| compound | system | functional | remark | energy offset from the mean O site, q = +1 [eV] |
|---|---|---|---|---|
| interstitial H in loosely packed, low-density amorphous InGaZnO4 (5.53 g/cm³) | mean of O bonded to 2 In and 2 Zn | r2SCAN | a learned potential made the glass; not checked against measurements | -0.04 |